{"compound": "ErFe2Co3", "space_group": "P6/mmm", "method": "DFT-r2SCAN", "root-mean-square band velocity at E_F [10⁵ m/s]": 4.67, "plasma frequency along the a axis [eV]": 4.30, "Drude plasma frequency for E ∥ b [eV]": 4.30, "plasma frequency along the c axis [eV]": 4.47}
{"compound": "In2AlN3", "space_group": "Cmc21", "method": "G0W0 with spin-orbit coupling", "computed bandgap energy [eV]": 2.20}
{"compound": "AlTi4N3", "space_group": "P63/mmc", "system": "(10-12) surface", "method": "DFT-PBEsol", "E_vac − E_F [eV]": 3.36}
{"compound": "La2AgN", "space_group": "Cmcm", "method": "r2SCANh", "cell volume per atom [Å³/atom]": 22.8}
{"compound": "GaTi3N2", "space_group": "P63/mmc", "method": "r2SCAN with the coupling to phonons", "electronic heat capacity coefficient γ_el (r2SCAN functional) [mJ/(mol K²)]": 12.30}
{"compound": "Sc6Co16Si7", "space_group": "Fm-3m", "system": "(100) surface", "method": "BEEF-vdW, on RPBE's structures", "ΔE_ads of O* (DFT, BEEF-vdW) [eV]": -3.25, "ΔE_ads of N* (DFT, BEEF-vdW) [eV]": -2.66, "ΔE_N* − ΔE_O* from BEEF-vdW [eV]": 0.59}
{"compound": "Ta4Al2C", "space_group": "Fd-3m", "method": "DFT-r2SCAN", "bulk elastic modulus [GPa]": 220}
{"compound": "Y2CuO4", "space_group": "Cmce", "method": "DFT-r2SCAN", "magnetization M [μB per atom]": 0.00}
{"compound": "HfCoZn", "space_group": "Imma", "method": "DFT-r2SCAN", "cell volume per atom [Å³/atom]": 14.8}
{"compound": "Sc4Fe3Ga16", "space_group": "P4/mmm", "method": "DFT-r2SCAN", "magnetization M [μB per atom]": 0.00}
{"compound": "MnCo5Al2", "space_group": "P4/mmm", "method": "DFT-r2SCAN", "ΔE_f [eV per atom]": -0.33}
{"compound": "Mg15SnTe8S8", "space_group": "C2", "method": "DD-RSH-CAM with spin-orbit coupling", "computed bandgap energy [eV]": 2.66}